First-principles data

Compound, Space group, System, Functional, Lowest optical phonon at the zone centre (negative if imaginary) [cm⁻¹]
C5H5BrClN, "Pca21, #29", at 1 GPa, rVV10, 16.93